Simulation summary

TaNb$_{2}$Ru$_{5}$(100) slab (Pbam), thickness t = 10.8 Å / HSE06 hybrid DFT (remark: doubtful: it includes the strain energy of another functional's geometry) / surface energy: 3.15 J/m^2
LaCuRhGe$_{2}$(100) slab (I$\bar{4}$m2), thickness t = 8.4 Å / HSE06 hybrid DFT (remark: doubtful: it includes the strain energy of another functional's geometry) / surface energy: 1.22 J/m^2
Ba2HoNbO6 (Fm-3m), (110) surface, 5.9 Å film / MACE-MPA-0+D3(BJ) (machine-learned potential) / surface energy: 1.52 J/m^2
NbCuSn(001) slab (Pnma), thickness t = 11.8 Å / r2SCAN meta-GGA / surface energy: 1.56 J/m^2
HfNb$_{2}$Si$_{2}$(100) slab (P4/mbm), thickness t = 10.2 Å / MS0 (remark: doubtful: it includes the strain energy of another functional's geometry) / surface energy: 2.72 J/m^2
Co$_{2}$AuCu$_{3}$Sn$_{6}$(11$\bar{2}$0) slab (P312), thickness t = 7.0 Å / AM05 (remark: doubtful: it includes the strain energy of another functional's geometry) / surface energy: 1.12 J/m^2
Sc$_{2}$Se$_{3}$(001) slab (Fddd), thickness t = 22.8 Å / r2SCAN meta-GGA / surface energy: 0.49 J/m^2
Cu$_{3}$Ge(10$\bar{1}$0) slab (P6$_{3}$/mmc), thickness t = 13.6 Å / r2SCAN meta-GGA / surface energy: 1.11 J/m^2
Ni5Si (Pmmn), (001) surface, 9.8 Å film / r2SCAN+rVV10 / surface energy: 2.87 J/m^2
Pb$_{2}$SnS$_{3}$(100) slab (Immm), thickness t = 8.3 Å / DFT-LDA / surface energy: 0.50 J/m^2
Co$_{2}$MoSi$_{3}$(11$\bar{2}$0) slab (R3m), thickness t = 9.5 Å / DFT (PBEsol) / surface energy: 2.41 J/m^2
KAuCdS$_{2}$(010) slab (P2/c), thickness t = 5.3 Å / HISS (remark: doubtful: it includes the strain energy of another functional's geometry) / surface energy: 0.51 J/m^2
hexagonal close-packed Ru(10$\bar{1}$1) slab, thickness t = 8.2 Å / DFT-LDA (remark: doubtful: it includes the strain energy of another functional's geometry) / surface energy: 3.53 J/m^2
Cd$_{5}$ZnO$_{6}$(010) slab (C2/m), thickness t = 9.8 Å / r2SCAN meta-GGA / surface energy: 1.36 J/m^2
WPt$_{3}$(100) slab (Pmmn), thickness t = 9.1 Å / PET-OMAD-S (machine-learned potential) / surface energy: 2.09 J/m^2
ScMnSi(001) slab (P4/nmm), thickness t = 13.3 Å / HSE06 hybrid DFT (remark: doubtful: it includes the strain energy of another functional's geometry) / surface energy: 1.28 J/m^2